Si substituting for Al at the Σ7 (321)[-111] symmetric tilt grain boundary in CsCl-type RuAl, substituting on the most open Al site, one solute atom per 1.00 nm²
functional: r2SCAN meta-GGA
remark: not checked against measurements
impurity segregation energy with respect to a substitutional lattice site in bulk RuAl (negative if bound): 0.35 eV